{"formula": "Rb2SrSn2Se4", "sg": "C2/m", "case": "on the lattice of Rb2SrSn2S4", "xc": "hybrid DFT (HSE06)", "mean nearest-neighbor separation [Å]": 2.845, "d_avg (Se site to first-shell neighbours) [Å]": 2.890}
{"formula": "TiFePtNi", "sg": "P4mm", "case": "constrained to the MnFePtNi lattice", "xc": "DFT (r2SCAN)", "mean nearest-neighbor separation [Å]": 2.541, "average Ti-site bond length (14 nearest neighbors) [Å]": 2.788}
{"formula": "RuNi2Ga", "sg": "P4/mmm", "case": "constrained to the FeNi2Ga lattice", "xc": "DFT-PBEsol", "mean nearest-neighbor separation [Å]": 2.515, "average Ru-site bond length (12 nearest neighbors) [Å]": 2.519}
{"formula": "Rb8AgAuBr6", "sg": "Immm", "case": "constrained to the Cs8AgAuBr6 lattice", "xc": "hybrid DFT (HSE06)", "mean nearest-neighbor separation [Å]": 3.671, "average Rb-site bond length (6 nearest neighbors) [Å]": 3.710}
{"formula": "Ta4Nb3", "sg": "P6/mmm", "case": "constrained to the Ta4V3 lattice", "xc": "DFT (r2SCAN)", "mean nearest-neighbor separation [Å]": 2.584, "average Nb-site bond length (4 nearest neighbors) [Å]": 2.484}
{"formula": "InGaAl4Sb4P2", "sg": "Cm", "case": "constrained to the InGaAl4Sb4As2 lattice", "xc": "hybrid DFT (HSE06)", "mean nearest-neighbor separation [Å]": 2.550, "average P-site bond length (4 nearest neighbors) [Å]": 2.510}
{"formula": "MoO3-II", "sg": "P2_1/m", "case": "under +1.5% shear between [100] and [010]", "xc": "r²SCAN+rVV10", "mean nearest-neighbor separation [Å]": 1.759, "minimum first-shell distance around O [Å]": 1.674, "distance from O to its farthest first-shell neighbor [Å]": 1.943}
{"formula": "Sc4ZrN5", "sg": "I4/m", "case": "constrained to the Y4ZrN5 lattice", "xc": "DFT (r2SCAN)", "mean nearest-neighbor separation [Å]": 2.377, "average Sc-site bond length (6 nearest neighbors) [Å]": 2.419}